Calculated properties

Calculations on Au$_3$SF$_2$ (Immm, #71) (+2.4% uniaxial strain parallel to [100]) with r²SCAN+D3(BJ) yield a density of states within about 0.2 eV of the Fermi level of 0.217 states/eV per atom, an energy relative to the unstrained cell of 1.965 meV/atom and a uniaxial stress, positive in tension of 1.694 GPa.

Calculations on IrCu4Al3 (P3m1) with OFR2 yield a density of states within about 0.2 eV of the Fermi level of 0.347 states/eV per atom.

Calculations on AgCuRu$_2$ (Pmmm, #47) (with the lattice vectors of Ru$_2$IrAg) with DFT-PBEsol yield a density of states within about 0.2 eV of the Fermi level of 1.457 states/eV per atom and a mean Fermi velocity of 2.678 10⁵ m/s.

With WC, we obtain for Ru$_2$Zn$_3$Y (Cmmm, #65) a density of states within about 0.2 eV of the Fermi level of 0.690 states/eV per atom.

With rMS-RPBEl, we obtain for TiV2 (Fd-3m) a density of states within about 0.2 eV of the Fermi level of 2.768 states/eV per atom.

With HISS, we obtain for FeNb$_5$ (P4/mmm, #123) a density of states within about 0.2 eV of the Fermi level of 0.733 states/eV per atom, a spin polarisation near the Fermi level of 14.21 % and a largest spin moment on one atom of 2.865 μB.

With TASK, we obtain for In$_5$P$_2$AsN$_2$ (R3m, #160) a density of states within about 0.2 eV of the Fermi level of 0.062 states/eV per atom.

With rVV10, we obtain for Rh$_2$Ta (Cmmm, #65) ((001) in-plane biaxial strain of -1.6%) a density of states within about 0.2 eV of the Fermi level of 0.524 states/eV per atom.

With DFT-r2SCAN, we obtain for Mo$_6$SiAs (Pm$\bar{3}$, #200) a density of states within about 0.2 eV of the Fermi level of 0.468 states/eV per atom.

With DFT-r2SCAN, we obtain for AlIn$_2$As$_3$ (Cm, #8) (remark: doubtful) a density of states within about 0.2 eV of the Fermi level of 0.358 states/eV per atom.

Calculations on Ti$_2$NbHfN$_2$ (Pm, #6) with optB88-vdW yield a density of states within about 0.2 eV of the Fermi level of 0.475 states/eV per atom.

With OFR2, we obtain for Y2PdCdAl4 (Amm2) a density of states within about 0.2 eV of the Fermi level of 0.384 states/eV per atom.

Calculations on Ca2Pd (I4/mcm) with HISS+SOC yield a density of states within about 0.2 eV of the Fermi level of 0.428 states/eV per atom.

Calculations on W$_6$MoTa (Cmmm, #65) with BLYP yield a density of states within about 0.2 eV of the Fermi level of 0.474 states/eV per atom.

Calculations on YCu5Te (P4/mmm) (on the lattice of YPd5Te) with DFT-PBEsol yield a density of states within about 0.2 eV of the Fermi level of 0.455 states/eV per atom.

With DFT-r2SCAN, we obtain for Z phase (CrTaN) ((100) in-plane biaxial strain of +1%) a density of states within about 0.2 eV of the Fermi level of 0.338 states/eV per atom, an energy relative to the unstrained cell of 3.927 meV/atom and a mean in-plane stress, positive in tension of 5.654 GPa.

With SCAN+rVV10, we obtain for Au2Te2Se (C2/m) a density of states within about 0.2 eV of the Fermi level of 0.447 states/eV per atom.

With SCAN, we obtain for Zr2TaSiC4 (P3m1) (+3% biaxial strain in the (11-20) plane) a density of states within about 0.2 eV of the Fermi level of 0.396 states/eV per atom.

Calculations on SnAg$_2$Ni$_2$Sb (P4mm, #99) (with the lattice vectors of Ag$_2$Au$_2$SnSb) with DFT (LDA) yield a density of states within about 0.2 eV of the Fermi level of 0.624 states/eV per atom.

With DFT-PBEsol, we obtain for Ga$_2$Zn (Fm$\bar{3}$m, #225) (remark: doubtful) a density of states within about 0.2 eV of the Fermi level of 0.337 states/eV per atom and a mean Fermi velocity of 13.20 10⁵ m/s.

Calculations on In$_3$AgNi$_2$ (Cmmm, #65) with DFT-HSE06 yield a density of states within about 0.2 eV of the Fermi level of 0.364 states/eV per atom.

Calculations on Y3As2Bi (P-3m1) (-0.8% biaxial strain in the (0001) plane) with DFT-HSE06 yield a density of states within about 0.2 eV of the Fermi level of 0.150 states/eV per atom, an energy relative to the unstrained cell of 1.234 meV/atom and a mean in-plane stress, positive in tension of -0.877 GPa.

With DFT-PBEsol, we obtain for gamma-FeSi$_2$ a density of states within about 0.2 eV of the Fermi level of 0.863 states/eV per atom and a mean Fermi velocity of 4.116 10⁵ m/s.

With HSEsol, we obtain for Pb$_3$HgS$_3$Se (Pmmm, #47) a density of states within about 0.2 eV of the Fermi level of 0.035 states/eV per atom.